PBEsol run on TaSiC2 (space group P63mc), (11-20) surface, 4.8 Å film finished: electron work function = 4.3 eV
SevenNet-0 (machine-learned potential) run on eta2-CuAl finished: heat of formation = -0.2 eV/atom; vs expt.: formation enthalpy -9.8 kcal/mol (298 K)
WC run on Co2C (space group Pnnm), (100) surface, 8.6 Å film (remark: doubtful: it includes the strain energy of another functional's geometry) finished: E_surf = 2.8 J/m2
LDA run on InBiSe3 (space group C2/m), isolated sheet, 2L finished: E_vac − E_VBM = 5.7 eV
r2SCAN run on PtPd3Te4 (space group P-3m1), (10-10) facet, 10.8 Å thick film (remark: doubtful: it includes the strain energy of another functional's geometry) finished: E_surf = 0.4 J/m2
PBE+D3(BJ) run on WNbS2Se2 (space group P3m1) finished: unit-cell parameter a = 3.286 Å, c lattice constant = 12.35 Å
revPBE+D3(BJ) run on Ga4In2Se3S3 (space group Cm), silicon atom occupying a gallium lattice site (next to 1 In, 2 S and 1 Se), 8.33% Si doping finished: computed widest band gap in the vicinity of the Fermi level = 0.869 eV, computed gap between the highest occupied and lowest unoccupied levels = 0.000 eV
LDA run on CaCu5-type Ni5Y finished: density of states within about 0.4 eV of the Fermi energy = 1.133 states/eV per atom, spin polarization P close to the Fermi level = -13.95 %, maximum local spin moment = 0.196 μ_B
PBEsol run on ordered W0.5Mo0.5C (space group P-3m1), (10-10) facet, 7.6 Å thick film finished: density of states within about 0.2 eV of the Fermi energy = 0.372 states/eV per atom
HSE06@PBE run on ordered AgCl0.5Br0.5 (space group R-3m) finished: computed lowest direct band-gap energy E_dir = 2.080 eV
PBEsol+D3(BJ) run on H4MgCdO4 (space group C2/m), isolated sheet, 2L finished: effective mass of electrons = 0.38 m0
PBE0@PBE run on Sb4SSe3Te2 (space group P1), neutral selenium-on-tellurium antisite defect (site 2 of 2), 30-atom host supercell finished: computed widest band gap in the vicinity of the Fermi level = 1.056 eV, computed gap between the highest occupied and lowest unoccupied levels = 1.056 eV
PBEsol run on Zr3Ge3N8 (space group R3), neutral nitrogen vacancy defect (next to 1 Ge), 28-atom cell, chemical potentials of the pure elements finished: formation enthalpy = 2.2 eV
HSE03 run on Al2FeF9 (space group P-3m1) finished: magnetic moment = 0.4 μB per atom
PBEsol run on Zr4CN (space group Cmmm) finished: density of states within about 0.2 eV of the Fermi energy = 0.633 states/eV per atom
LDA run on alpha-ZrSi, neutral zirconium vacancy defect, 32-atom supercell, Zr-rich conditions (remark: doubtful: it includes the strain energy of another functional's geometry) finished: formation enthalpy = 4.4 eV
r2SCAN run on ordered Ga0.5Al0.5As (space group P3m1), neutral native aluminum interstitial, (0001) biaxial strain ε = -0.8%, 36-atom cell, relative to the pure elements (remark: doubtful: it includes the strain energy of another functional's geometry) finished: formation enthalpy = 2.7 eV
PET-OMat-S (machine-learned potential) run on VWS4 (space group P-6m2), neutral sulfur vacancy defect (next to 3 V), 24-atom cell, chemical potentials of the pure elements (remark: doubtful: it includes the strain energy of another functional's geometry) finished: formation enthalpy = 1.7 eV
PBEsol run on rock-salt BiLu (space group Fm-3m), (001) facet, 12.3 Å thick film finished: E_surf = 0.6 J/m2
PBEsol run on CoSi2, (111) film, about 9 Å thick finished: density of states within about 0.2 eV of the Fermi energy = 0.705 states/eV per atom
PBEsol run on In2Al2GaSb5 (space group Cm) finished: effective mass of electrons = 0.03 m0
PBEsol run on ZrSiC2 (space group P3m1), (11-20) facet, 8.3 Å thick film finished: mean NN distance = 1.966 Å, geometric slab thickness excluding atomic radii = 6.635 Å, minimum atomic pair distance r_min = 1.775 Å
PBE run on CdS, (11-20) film, about 8 Å thick, with Te for the outermost S finished: E_vac − E_VBM = 5.7 eV
PBE run on PdInSn2 (space group P-3m1) finished: density of states within about 0.2 eV of the Fermi energy = 0.407 states/eV per atom, Fermi-surface average of v_F = 7.332 10⁵ m/s